Calculated properties

Crystal & Symmetry & System & Functional & Remark & Result \\
\hline
Ba$_2$MgBi$_2$ & Cmc2$_1$ & point defect $\mathrm{Ba_{i}}$, growth conditions giving the lowest defect formation energy & r²SCAN+rVV10 with HSE06 band edges & further charges may be stable & formation energy with Fermi level in mid gap 0.92 eV \\
Sr$_2$BiInSe$_5$ & Cmc2$_1$ & (100) facet, Sr$_2$BiInSe$_5$-terminated, with Sr$_2$BiInSe$_5$ beneath & r²SCAN+rVV10 & - & tensile surface stress averaged over directions 0.1 N/m \\
YFe$_2$Ge$_2$ & I4/mmm & neutral point defect $\mathrm{V_{Y}}$, Y-rich growth conditions & r²SCAN & - & unrelaxed formation energy 4.39 eV; change of net moment -0.7 μB \\
MnZr(BO$_3$)$_2$ & R-3 & (0001) facet, terminated by half a plane of Mn, with BO$_3$ beneath & r²SCAN+U & - & surface energy 0.92 J/m2 \\